Simulation summary

Task: estimate the rVV10 result for a two-dimensional (2D) nanosheet of MnCoTe2 (space group #115) (1-layer) (remark: doubtful: the cells may be in different spin or electronic states, so their differences needn't come from the stated change).
Answer: E_vac − E_F 4.6 eV

Task: estimate the hybrid DFT (HSE06) result for the MgGa2(110) surface (space group #139) (10.7 Å thick layer) (remark: doubtful: it includes the strain energy of another functional's geometry).
Answer: γ_surf 0.6 J m⁻²

Q: What does DFT (r2SCAN) give for substitutional Ti on the vanadium site in Ta2V3Co (space group #166) (site fraction 1/12)?
A: The a-axis length is 4.948 Å, the length of lattice vector c is 12.22 Å, the avg. dopant–NN distance (6 neighbors) is 2.521 Å and the change in average atomic volume is 0.904 %.

Q: What does CHGNet 0.3.0 (machine-learned potential) give for ScTi7In2C4P2 (space group #8) (two dopants in close proximity)?
A: The energy of the pair relative to the two isolated defects is 0.176 eV.

Q: What does hybrid DFT (HSE06) give for a neutral Hf monovacancy (site 2 of 2) in Hf2TiMo3N6 (space group #1) (calculated in a cell of 36 atoms)?
A: The density of states within about 0.4 eV of the Fermi energy is 0.258 states/eV per atom.

Q: What does hybrid DFT (HSE06) give for the CeRh2Ge2(100) surface (space group #139) (8.2 Å thick layer)?
A: The calculated band gap E_g is 0.0 eV.

Task: estimate the hybrid DFT (HSE06) result for the FePTe(001) surface (space group #14) (13.7 Å thick layer).
Answer: E_vac − E_F 4.7 eV

Q: What does DFT (PBEsol) give for neutral Cu on the Mn site in MnCu2O5 (space group #12) (32-atom supercell, referenced to the pure elements)?
A: The defect formation energy is 6.2 eV.